Calculated properties

r²SCAN gives L12 MnPd3 in Pm-3m a net magnetization of 1.2 μ_B/atom. r²SCAN gives a 2D slab of lead(II) sulfide (PbS) an electron affinity (EA) of 2.5 eV.